{"compound": "CdHg2Te3", "space_group": "C2", "system": "Ga_{Hg} defect, sublattice concentration 1/8", "method": "PBEsol", "calculated gap between the highest occupied and lowest unoccupied levels [eV]": 0.000}
{"compound": "dhcp Al", "system": "B_{Al} defect (site 1 of 2), +2% biaxial strain in the (0001) plane, 1/36 doping", "method": "PBEsol", "density of states within about 0.4 eV of the Fermi energy [states/eV per atom]": 0.411}